DFT results

1. tetragonal Y2CoNi3As4 (P-4m2, No. 115): r2SCAN shear modulus 54.2 GPa, Young's modulus 143 GPa, Poisson ratio 0.32, density 7.44 g/cm³, hydrostatic bulk modulus 131 GPa, universal anisotropy index 0.18
2. trigonal HgVAsO6 (P312, No. 149): r2SCAN electron mass (in the ab plane) 0.75 m_e, electron mass (along c) 7.0 m_e
3. orthorhombic La2IrSi3 (Fmmm, No. 69): r2SCAN reflectance (450 nm) 46 %, reflectance (550 nm) 48 %, reflectance (633 nm) 48 %, reflectance (650 nm) 47 %
4. hexagonal La3AgSnS7 (P63, No. 173): r²SCAN shifted to the HSE06 gap refractive index at 589 nm (across c) 2.73, refractive index at 589 nm (along c) 2.69
5. hexagonal Sr2PdAgP2 (P-6m2, No. 187): r2SCAN electrons per atom (filled shells, Pd 4d) 9.4, band centre from the Fermi level (filled shells, Pd 4d) -2.88 eV, electrons per atom (filled shells, Ag 4d) 9.8, band centre from the Fermi level (filled shells, Ag 4d) -5.15 eV, electrons per atom (filled shells, P 3p) 4.4, band centre from the Fermi level (filled shells, P 3p) -2.43 eV
6. triclinic Mn3(SeO3)4 (P-1, No. 2): r²SCAN+U+rVV10 nearest neighbours (Se–O) 1.63 Å, nearest neighbours (Mn–O) 1.89 Å
7. hexagonal RhZnIn2 (P63/mmc, No. 194): r2SCAN shear modulus 45.3 GPa, Young's modulus 120 GPa, Poisson ratio 0.32, density 9.04 g/cm³, hydrostatic bulk modulus 114 GPa, universal anisotropy index 0.35
8. tetragonal CeRh2Sn2 (P4/nmm, No. 129): r2SCAN hydrostatic bulk modulus 118 GPa